SCAN+rVV10 run on ordered Ga0.5Al0.5Se (I4/mcm), under biaxial strain of +0.5% in the (001) plane finished: cell volume per atom = 23.5 Å3/atom
DFT-r2SCAN run on HfMoS3Te (P3m1), on the lattice of HfZrS3Te (remark: doubtful: the average over energy may be far from the value at the Fermi level itself, and can even change the other way) finished: mean density of states in a window of roughly ±0.2 eV centred on EF = 0.589 states/eV per atom
rMS-RPBEl run on Au2PbSb (P4/mmm) finished: cell volume per atom = 24.1 Å3/atom
PET-OMat-S (machine-learned potential) run on CaTiN2 (Pmmn) finished: ΔHf = -1.47 eV/atom
DFT-PBEsol run on Sr2NiPd (P63/mmc) finished: single-crystal elastic constant C13 = 8.19 GPa, single-crystal elastic constant C33 = 33.67 GPa, single-crystal elastic constant C44 = 4.64 GPa, largest atomic spin magnetic moment = 0.163 Bohr magnetons, Poisson's ratio (Voigt–Reuss–Hill average) = 0.314
DFT-PBEsol run on HfTi4MoSi4 (P4/m), uniaxial strain ∥ [110]: +2.4% finished: cell volume per atom = 15.2 Å3/atom
PET-OMat-S (machine-learned potential) run on Rh3Cu2Ag2 (Amm2) finished: cell volume per atom = 14.6 Å3/atom
rVV10 run on C8H4As2 (P21/c), pressure: 1.5 GPa finished: cell volume per atom = 13.2 Å3/atom
PET-OMAD-S (machine-learned potential) run on Pd4Ag (R-3m), -2% uniaxial strain along [11-20] finished: cell volume per atom = 14.8 Å3/atom
DFT-HSE06 run on BaBiSeS (R3m) (remark: doubtful: it includes the strain energy of another functional's geometry) finished: ΔHf = -1.06 eV/atom
r2SCAN+rVV10 run on C6H18Br2N2Pd (C2/m), constrained to the C6H18Cl2N2Pd lattice finished: mean distance to the closest neighbouring atom = 1.202 Å, ⟨dNN⟩ (Br site, 3-fold coordination) = 2.427 Å
DFT-PBEsol run on CaMgAg3AuIn2 (R3m), ordered, space group R3m, 17% unlike pairs finished: ΔHf = -0.31 eV/atom
DFT-PBEsol run on SrPd3Li2 (P6/mmm) finished: ΔHf = -0.48 eV/atom
r2SCAN+rVV10 run on TaW3Se8 (P-6m2) finished: cell parameter a = 3.345 Å, lattice parameter c = 26.19 Å, theoretical density = 8.930 g/cc, mean distance to the closest neighbouring atom = 2.549 Å, shortest Se–neighbor distance in the first coordination shell = 2.542 Å, maximum distance from Se to its first-shell neighbors = 2.572 Å
SCAN run on TiAgGa (P63/mmc), under biaxial strain of +1.5% in the (0001) plane finished: theoretical E_gap = 0.00 eV
PET-OMat-S (machine-learned potential) run on Hf3AlN (Cmcm) finished: ΔHf = -0.99 eV/atom
PET-OMat-S (machine-learned potential) run on W8Re (I4/mmm) finished: cell volume per atom = 16.0 Å3/atom
HSE06+D3(BJ) run on Zr3Se2Te4 (P-3m1) finished: mean density of states in a window of roughly ±0.2 eV centred on EF = 0.210 states/eV per atom
HSE06+D3 run on SnTeS4 (P2/m), shear strain of +1.5% between the [100] and [010] directions finished: theoretical E_gap = 1.33 eV
MACE-MPA-0 (machine-learned potential) run on MnIrBi3 (Cmmm) (remark: doubtful: it relaxed to a cell whose proportions differ from the given one's by over 8%) finished: ΔHf = -0.03 eV/atom
SG4 run on MgBeSnPbP4 (Ama2) finished: ΔHf = -0.06 eV/atom
DFT-HSE06 run on Pd4AuCuSn2 (Pmmm), -4.5% biaxial strain in the (001) plane finished: theoretical E_gap = 0.00 eV
PET-OMat-S (machine-learned potential) run on Ge (C2/m) finished: lowest Γ-point phonon frequency excluding acoustic modes (imaginary reported as negative) = 57.22 cm-1
PET-OMat-S (machine-learned potential) run on RuAgCu2 (P2/m), +2.4% biaxial strain in the (001) plane finished: cell volume per atom = 14.4 Å3/atom
DFT-HSE06 run on Rb2TeCl4Br2 (I4/mmm) finished: average electron effective mass = 0.56 m0
DFT (LDA) run on C8H4Cl2N2 (C2/c), pressure: 1 GPa finished: harmonic mean of the directional hole effective masses = 1.653 m0
DFT-PBEsol run on InAl6BN8 (P3m1) finished: cell volume per atom = 10.5 Å3/atom
ωB97X run on Sr2Si3O8 (C2/m) finished: theoretical E_gap = 10.48 eV
DFT-PBEsol run on W4ReMo3Sn4 (Amm2) finished: cell volume per atom = 18.3 Å3/atom
DFT-PBEsol run on Cu4PbSiS4Se2 (Cm) finished: mean density of states in a window of roughly ±0.4 eV centred on EF = 0.329 states/eV per atom
optPBE-vdW run on inverse Heusler Fe2CoSi (F-43m) finished: elastic Debye temperature θD = 518.0 K
DFT-PBEsol run on CdSiO3 (P21/c), uniaxial strain ∥ [010]: +2% (remark: without LO-TO splitting) finished: highest Γ-point phonon frequency = 1075 cm-1